- Sr2GaTiO6 [Fm-3m]: r²SCAN interband ε2 (0.5 eV) 7.1, interband ε2 (0.75 eV) 1.9, interband ε2 (1 eV) 0.74, interband ε2 (1.25 eV) 0.41, interband ε2 (1.5 eV) 0.30, interband ε2 (2 eV) 0.31
- TiVFe2 [Fm-3m]: r²SCAN magnetic moment 0.32 μB/atom
- Na2Tl2P2Se6 [C2/m]: r²SCAN+rVV10 field gradient Vzz (Na) -1.24 ×10²¹ V/m², field gradient's asymmetry (Na) 0.90, quadrupole coupling size (Na) 3.11 MHz, highest NQR line (Na) 1.75 MHz, field gradient Vzz (Tl) 3.46 ×10²¹ V/m², field gradient's asymmetry (Tl) 0.23
- GaNbVO6 [P42nm]: HSE06 calculated band gap 3.02 eV
- Sn4SbAsTe2 [P2/m]: r²SCAN+rVV10 band centre from the Fermi level (filled shells, Te 5s) -11.44 eV, electrons per atom (filled shells, Te 5p) 4.2, band centre from the Fermi level (filled shells, Te 5p) -3.03 eV
- SrMn2P2 [I4/mmm]: HSE06 calculated least direct gap 1.32 eV
- Ti2ZnGe3 [Amm2]: r²SCAN mean Bader charge (Ti) 1.27 e, mean Bader charge (Zn) -0.05 e, mean Bader charge (Ge) -0.83 e
- ScRuGa [P-62m]: r²SCAN nearest neighbours (Ru–Ga) 2.52 Å, nearest neighbours (Sc–Ga) 2.72 Å
- NiHf2S4 [Cm]: r²SCAN field gradient Vzz (Ni) -0.77 ×10²¹ V/m², field gradient's asymmetry (Ni) 0.05, quadrupole coupling size (Ni) 3.01 MHz, highest NQR line (Ni) 1.51 MHz
- NaZnF4 [P21/c]: r²SCAN field gradient Vzz (Na) 1.11 ×10²¹ V/m², field gradient's asymmetry (Na) 0.49, quadrupole coupling size (Na) 2.80 MHz, highest NQR line (Na) 1.45 MHz, field gradient Vzz (Zn) -4.02 ×10²¹ V/m², field gradient's asymmetry (Zn) 0.21
- SrRhPdSnSb [P4/nmm]: r²SCAN volume 22.7 Å³/atom
- KBiHg2F8 [Pmmm]: r²SCAN electron effective mass 1.00 m_e
- ScOsO4 [P21/c]: r²SCAN Neel temperature 342 K, mean field temperature 483 K, Curie Weiss temperature -434 K, magnon bandwidth 113 meV, fastest magnon speed 48 km/s, slowest magnon speed 24 km/s
- Sc3Rh4Cu [R-3m]: r²SCAN calculated band gap 0.00 eV
- LaPt4Ga [Cmmm]: r²SCAN reflectance (450 nm) 55 %, reflectance (550 nm) 58 %, reflectance (633 nm) 59 %, reflectance (650 nm) 59 %
- Ra2YO3Cl [P4/nmm]: r²SCAN volume 21.6 Å³/atom
- TaPd2Zn [P4/mmm]: r²SCAN permittivity at 633 nm (ε1) -7.2, permittivity at 633 nm (ε2) 19
- Ba2MgZnBi4 [I-4m2]: r²SCAN+rVV10 quadrupole coupling size (Mg) 1.72 MHz, highest NQR line (Mg) 0.516 MHz, field gradient Vzz (Zn) 0.00 ×10²¹ V/m²
- Sb2AsP [Pm]: r²SCAN+rVV10 states at the Fermi level 0.087 per eV per atom
- glaserite-type K3ScV2O8: r²SCAN field gradient Vzz (Sc) -0.66 ×10²¹ V/m², field gradient's asymmetry (Sc) 0.00, quadrupole coupling size (Sc) 3.49 MHz, highest NQR line (Sc) 0.749 MHz, field gradient Vzz (V) -2.69 ×10²¹ V/m², field gradient's asymmetry (V) 0.00
- Ca7RhN6 [Ibam]: r²SCAN gap slope with pressure 3.4 meV/GPa, calculated gap slope with log volume -0.30 eV, calculated least direct gap slope with log volume -0.31 eV, log moment slope with log volume 0.10, hydrostatic bulk modulus 87.7 GPa
- ZrFeSi [Pnma]: r²SCAN mean Bader basin volume (Zr) 13.9 Å³, mean Bader basin volume (Fe) 13.8 Å³, mean Bader basin volume (Si) 18.5 Å³
- TlMgPuO6 [P42nm]: r²SCAN shifted to the HSE06 gap calculated onset above band gap 0.16 eV, onset of direct absorption at 10 per μm 3.01 eV, direct absorption at 589 nm 0.00 per μm, efficiency of an ideal solar cell 0.5 μm thick by direct absorption 11.7 %
- K4Tb3YS8 [R-3m]: r²SCAN+rVV10 formation energy -2.20 eV/atom